Computed values

Crystal  Functional  Remark  Minimum Cu-Cu bond length between adsorbate and surface [angstrom]  Closest Cu(ads)–Al(surf) contact [angstrom]  Closest C(ads)–Al(surf) contact [angstrom]  Longest carbon-carbon bond length in the adsorbate [angstrom]  max. Cu-C bond length (adsorbate) [angstrom]
Cu(cyclo[CCH2CH2CHCHCH2CH2CH]) adsorbed on Al-terminated θ-CuAl2(001)  rev-vdW-DF2  the surface itself rearranges  2.35  2.53  2.02  1.57  2.13